First-principles data

Within PET-MAD-S 1.6 (machine-learned potential), InY$_3$Al$_2$N$_6$ (space group Cm) is found to have a lowest optical phonon frequency at Γ (imaginary shown as negative) of 110.3 1/cm.
Within optB88-vdW, Cd$_2$AsCl (space group R3m) is found to have an E$_f$ of -0.46 eV/atom.
Within DFT (PBE), Cs2Ge2Cl3Br3 (space group P-4m2) is found to have a V/N of 33.2 Å³/atom.
Within LAK, an ultrathin sheet of WMo$_2$S$_4$TeSe (both in-plane lattice constants changed by -3%) is found to have a theoretical direct gap E$_g$,dir of 1.827 eV.
rock-salt titanium nitride was studied in DFT (PBE) (remark: without LO-TO splitting), where its highest Γ-point phonon frequency equals 506 1/cm.
Within DFT (PBE), PbTi$_2$HfO$_6$ (space group P4/mmm) is found to have a ρ$_{calc}$ of 8.130 g/cm3, a mean nearest-neighbour distance of 2.096 angstrom, a cell length a of 3.805 angstrom, a unit-cell parameter c of 8.146 angstrom and an average nearest-neighbor distance at the 12-coordinate Hf site of 2.508 angstrom.
Within WC, GaAlSe$_3$ (space group Cm) (remark: doubtful: it includes the strain energy of another functional's geometry) is found to have an E$_f$ of -0.63 eV/atom.
Within r²SCAN+D3(BJ), LiMg$_2$Hg (space group Fm-3m) is found to have a bulk modulus K of 51 GPa.